{"formula": "the gas-phase dissociative electron attachment e⁻ + AsHMe → AsMe⁻ + H", "xc": "B2GP-PLYP-D3(BJ)//ωB97X-D3(BJ)", "remark": "not checked against measurements", "minimum energy thermochemically required for the reaction at 0 K [eV]": 2.15}
{"formula": "gas-phase reaction e + GaF2Cl → GaFCl + F⁺ + 2e", "xc": "B2GP-PLYP-D3(BJ)//ωB97X-D3(BJ)", "remark": "not checked against measurements", "minimum energy thermochemically required for the reaction at 0 K [eV]": 22.53}
{"formula": "MoH2Cl2 + Cl⁻ channel of DEA to gaseous MoH2Cl3", "xc": "PBE0-D3(BJ)//ωB97X-D3(BJ)", "remark": "not checked against measurements", "minimum energy thermochemically required for the reaction at 0 K [eV]": -0.21}
{"formula": "the gas-phase ion-pair formation e⁻ + As(NMe2)2 → As(NMe2)⁺ + NMe2⁻ + e⁻", "xc": "PBE0-D3(BJ)//ωB97X-D3(BJ)", "remark": "not checked against measurements", "minimum energy thermochemically required for the reaction at 0 K [eV]": 8.75}
{"formula": "gas-phase ion-pair formation e⁻ + MeOH → CH3⁺ + OH⁻ + e⁻", "case": "parent molecule: methanol", "xc": "r2SCAN-D4//ωB97X-D3(BJ)", "remark": "not checked against measurements", "minimum energy thermochemically required for the reaction at 0 K [eV]": 12.15}
{"formula": "gas-phase dissociative electron attachment e⁻ + MoCpH2 → MoH2 + Cp⁻", "xc": "r2SCAN-D4//ωB97X-D3(BJ)", "remark": "not checked against measurements", "minimum energy thermochemically required for the reaction at 0 K [eV]": 1.54}
{"formula": "the gas-phase dissociative electron attachment e⁻ + TeEtCl → TeCl + C2H5⁻", "xc": "ωB97M-V//ωB97X-D3(BJ)", "remark": "not checked against measurements", "minimum energy thermochemically required for the reaction at 0 K [eV]": 2.40}
{"formula": "gas-phase dissociative ionization e⁻ + AlMe(OH2) → Al(OH2)⁺ + CH3 + 2 e⁻", "xc": "r2SCAN-D4//ωB97X-D3(BJ)", "remark": "not checked against measurements", "minimum energy thermochemically required for the reaction at 0 K [eV]": 8.03}
{"formula": "OH⁻ + F dissociation channel of electron attachment to an isolated HOF molecule", "xc": "ωB97M-V//ωB97X-D3(BJ)", "remark": "not checked against measurements", "minimum energy thermochemically required for the reaction at 0 K [eV]": 0.34}
{"formula": "the gas-phase dissociative ionization e⁻ + SiMe3Br → SiMe2Br⁺ + CH3 + 2 e⁻", "xc": "r2SCAN-D4//ωB97X-D3(BJ)", "remark": "not checked against measurements", "minimum energy thermochemically required for the reaction at 0 K [eV]": 10.37}
{"formula": "gas-phase ion-pair formation e⁻ + Si(NEtMe)(OMe)3 → Si(OMe)3⁻ + NEtMe⁺ (rearranged) + e⁻", "xc": "B2GP-PLYP-D3(BJ)//ωB97X-D3(BJ)", "remark": "not checked against measurements", "minimum energy thermochemically required for the reaction at 0 K [eV]": 8.22}
{"formula": "gas-phase dissociative ionization e⁻ + TiCp(OH) → TiCp⁺ + OH + 2 e⁻", "xc": "r2SCAN-D4//ωB97X-D3(BJ)", "remark": "not checked against measurements", "minimum energy thermochemically required for the reaction at 0 K [eV]": 10.99}